{"compound": "TaF₄* → TaF₃* + F* on the Al-terminated Al₃Ta(110) surface", "method": "harmonic transition-state theory on RPBE//rev-vdW-DF2", "200 °C forward rate constant, log10(k/s⁻¹)": 7.6, "300 °C forward rate constant, log10(k/s⁻¹)": 8.5, "400 °C forward rate constant, log10(k/s⁻¹)": 9.1, "common logarithm of the rate constant of the back reaction in s⁻¹ per site, at 300 °C and unit coverages": 10.4}
{"compound": "HfO₂ with an amorphous structure", "system": "one Ar atom, at the bottleneck of one simulation cell, within a ring of 4 Hf and 4 O, centered 1.78 Å from the nearest atom of the unperturbed glass, shortest contact Ar···O 2.40 Å", "method": "r²SCAN+rVV10", "remark": "a learned potential made the glass; bonds of the glass change; a lower path may be missing", "hopping distance for the barrier crossing [Å]": 3.4, "largest net atomic displacement in the glass network on barrier crossing [Å]": 1.3, "single-hop migration barrier from the shallower site (coarser settings) [eV]": 1.25, "activation energy for that single hop out of the deeper well (coarser computational settings) [eV]": 1.44}
{"compound": "the gas-phase dissociative electron attachment e⁻ + IrCl(OH) → Ir(OH) + Cl⁻", "method": "B2GP-PLYP-D3(BJ)//ωB97X-D3(BJ)", "remark": "not checked against measurements", "Eth (thermochemical, 0 K) [eV]": 0.45}
{"compound": "hydroxylated (0001) surface of α-Al₂O₃ with a bridging OH density of 15.3 nm⁻²", "system": "Si atom (in C3H7Cl2Si; bonded to C and 2 Cl, and to O of the surface) of the adsorbed product of the step O-H* + Si(nPr)Cl3 → O-Si(nPr)Cl2* + HCl, coverage 0.73 × 10¹⁴ cm⁻²", "method": "PBEsol ΔSCF on r²SCAN+rVV10 geometries", "remark": "not checked against measurements; the product may have lower forms", "core-level Si 2p3/2 binding-energy shift (relative to Si bonded to C and 3 Cl in gaseous Si(nPr)Cl3) [eV]": -2.33}
{"compound": "gaseous BCl(NMe2)2⁺", "system": "doublet, cation of: chlorobis(dimethylamino)borane", "method": "ωB97X-D3(BJ)", "energy of zero-point vibrations [eV]": 4.672}
{"compound": "adlayer of atomic Sc on Sc/Si-terminated ScSi(010) (axes c < a < b)", "system": "surface cell area 1.16 nm²", "method": "r²SCAN+rVV10//rev-vdW-DF2", "remark": "not checked against measurements; lies above a mixture of thinner and denser layers in rev-vdW-DF2; may include the slab's own magnetism", "integral formation energy per adsorbate at 3.4 nm⁻², Sc(s) reference [eV]": 0.69}
{"compound": "Si(100)-(2×1):H with one H on each dimer atom", "system": "etch step F2(g) → 2 F (together on a further Si), with the surface's Si-Si and Si-H parted (the first reaction of F2 near the Si-Si dimer bond of (*Si)2(*SiH)SiF), 1.18 nm² surface cell", "method": "r²SCAN+rVV10", "zero-point vibrational energy correction to the adsorption energy before reaction [eV]": 0.01}
{"compound": "CH₃CH₂CH₂CH* → CH₃CH₂CH₂C* + H* on the Si-terminated CoSi₂(111) surface", "method": "harmonic transition-state theory on r²SCAN+rVV10//rev-vdW-DF2", "remark": "the same calculation in rev-vdW-DF2 missed its lab check on barriers", "200 °C forward rate constant, log10(k/s⁻¹)": 0.1, "300 °C forward rate constant, log10(k/s⁻¹)": 2.4, "400 °C forward rate constant, log10(k/s⁻¹)": 4.0, "common logarithm of the rate constant of the back reaction in s⁻¹ per site, at 300 °C and unit coverages": 6.5}